otherwise H-saturated Si(110) surface, band of the Ge-H stretch of GeH3 bonded to Ge (one mode per cell) at the reacting site before the step GeH3* → GeH* + H2(g) (at two bonded surface atoms (Ge-GeH3 and Ge-H)), in-plane cell area of 1.3 nm²; PBEsol; harmonic normal-mode frequency: 2101 cm-1
α-cristobalite SiO2(101) with 4.9 NH2 per nm², band of the rock of CH3 bonded to N (mixed with the rock of CH3 bonded to C; the lower in wavenumber of 2 such; 5 modes per cell) at the reacting site after the step N-H* + Hf(NEtMe)4 → N-Hf(NEtMe)3* + HNEtMe, 1.6 nm² cell; r2SCAN+rVV10 (remark: such values missed their lab check in r2SCAN+rVV10; one of several forms of this termination; the product may have lower forms); intensity-weighted mean harmonic frequency: 1106 cm-1; vibrational wavenumber in the harmonic approximation with hydrogen exchanged for deuterium: 869 cm-1